Task: estimate the r²SCAN+rVV10 result for K2MgThTe4 (P2/m).
Answer: volume 35 Å³ per atom

Q: What does r²SCAN give for Gd4B4O11F2 (C2/c)?
A: The nearest neighbours (B–O) is 1.36 Å, the nearest neighbours (Gd–O) is 2.30 Å and the nearest neighbours (Gd–F) is 2.43 Å.

Task: estimate the r²SCAN shifted to the HSE06 gap result for LiLa2TaO6 (P21/c).
Answer: onset of direct absorption at 1 per μm 5.68 eV, theoretical onset above band gap 0.04 eV, onset of direct absorption at 10 per μm 5.89 eV, direct absorption at 589 nm 0.00 per μm and efficiency of an ideal solar cell 0.5 μm thick by direct absorption 0.0 %

Task: estimate the r²SCAN result for NaBrF2 (P63/mmc).
Answer: field gradient Vzz (Na) 1.13 ×10²¹ V/m², field gradient's asymmetry (Na) 0.00, quadrupole coupling size (Na) 2.85 MHz, highest NQR line (Na) 1.43 MHz, field gradient Vzz (Br) 159 ×10²¹ V/m² and field gradient's asymmetry (Br) 0.00